C adatom on the hollow site with a dangling bond and three Si back-bonds, near the SiO$_{2}$ interface on polar 4H-SiC faces (model 3), 0.5 Å into the amorphous SiO2 from interface 1, the Si face, (0001), of 4H-SiC against SiO2, total charge 0, reaction: C• + H2 → C-H + H | r2SCAN+rVV10 (remark: one path at one site in one model; the products have a lower arrangement; the same calculation in HSE06 missed its lab check) | activation energy of the reverse reaction: 0.39 eV
4H-SiC (P63mc), Ti on Si's site next to interstitial H, 4H polytype, charge +1, on the Si site with 4 C at 1.88 to 1.89 Å | DFT-r2SCAN (remark: such values missed their lab check; the frozen core may make Si's shifts 10 to 20% too large) | Si 2p initial-state CLS (binding-energy scale, perfect-crystal reference) of one atom at a distance of 3.0 Å from the defect centre: 0.32 eV | Si 2p core-electron binding energy shift ΔCEBE referenced to defect-free bulk (initial-state model, mean of 3 atoms at a distance of 3.1 Å from the defect centre): 0.28 eV | Si 2p initial-state CLS (binding-energy scale, perfect-crystal reference) of one atom at a distance of 3.2 Å from the defect centre: 0.64 eV | Si 2p core-electron binding energy shift ΔCEBE referenced to defect-free bulk (initial-state model, mean of 2 atoms at a distance of 3.3 Å from the defect centre): 0.64 eV | Si 2p initial-state CLS (binding-energy scale, perfect-crystal reference) of one atom at a distance of 5.1 Å from the defect centre: 0.83 eV